First-principles data

| crystal | system | functional | remark | result |
|---|---|---|---|---|
| clean Ru(0001) single-crystal surface | ordered monolayer of the thiol C18H38S (R-SH → RS* + ½ H2, R = octadecyl), molecular coverage 5.29 nm⁻², 1 per periodic cell | optB88-vdW on rev-vdW-DF2 geometries | not checked against measurements; noisy by about 0.05 eV | WF of the uncoated surface 5.31 eV |
| gaseous GaMe2(acac) | name: (acetylacetonato)dimethylgallium | binary-encounter-Bethe (BEB) theory on G0W0 levels//ωB97X-D3(BJ) | this method missed its lab check | maximum of the total ionization cross section σ_ion(E) for electron collisions 25.1 Å² |
| 2H-AlN | Ge-Be pair (Ge_Al–Be_Al), charge +1, spin 1/2, about C1 symmetry, nucleus: N with 3 Al at 1.88 to 1.89 Å, with the most spin | r2SCAN on HSE06 geometries | in a test radical the isotropic part was over 25% off the all-electron value | ¹⁴N Fermi contact hyperfine constant 42.8 MHz; dipolar hyperfine coupling T of ¹⁴N (A∥ = A_iso + 2T) 34.1 MHz |
| unsupported (101) slab of rutile GeO2 (space group P42/mnm) containing 6 cation layers | 2×1 surface unit cell, area 46 Å², HF adsorbed on both sides, 5 on each | one-shot HSE06 on r2SCAN+rVV10 orbitals and geometries | not checked against measurements; some molecules are loosely bound and turn easily; sensitive to the arrangement of H | Δ(E_vac − E_VBM) relative to the bare film (bulk VBM, mean of the two faces) 0.11 eV |
| OH⁻ attack with Si–N bond breaking at the SiF2-NH site of a SiF2NH(SiH2NH)3 ring cluster representing silicon nitride in aqueous medium | 3 additional explicit water molecules, 1 M etchant, associative mechanism | LC-ωPBE-D3(BJ)/SMD//B3LYP-D4 | this method missed its lab check; in ωB97M-V/SMD it lies below a neighboring minimum, so is no barrier from that side | Gibbs energy ΔG at 25 °C of transition state 2 (2 hydrogen transfers) referenced to infinitely separated reactants 29.7 kJ/mol; Gibbs free energy of TS3 (H transfer) relative to the separated reactants at 25 °C 7.5 kJ/mol |
| polar orthorhombic (Pca21) Hf0.5Zr0.5O2 with Eu on 18.8% of the cation sites and compensating vacancies on 4.69% of the O sites | stress-free, one Hf13Zr13Eu6O61 SQS, homogeneous ferroelectric reversal along the tetragonal-mediated path | r2SCAN+rVV10 | not checked against measurements; the polar phase is strongly distorted; a more distorted form of the stress-free polar phase is lower; the tetragonal structure is distorted; the reversed state isn't stable | activation energy to reach the tetragonal phase 4.8 meV per formula unit |
| zincite (ZnO) | vacancy-Si pair (V_Zn–Si_Zn), charge 0, C1 symmetry, local vibrational mode: the 5th highest of 5 found about its light atoms, mostly of atoms other than the defect's Si, in a phonon gap | r2SCAN | its lab check passed, but had no case like this; further local modes may be missing | Δω_harm (²⁸Si→³⁰Si at defect Si) -0.7 1/cm |
| wurtzite GaN | Li-Li pair (Li_i–Li_Ga), charge -1, atom: N with 3 Ga at 1.90 to 1.92 Å and 2 Li at 1.90 to 2.23 Å, 1.9 Å from the defect | HSE06 ΔSCF on r2SCAN geometries | such values missed their lab check | N 1s core-electron binding energy shift (ΔCEBE) relative to the pristine lattice -1.09 eV |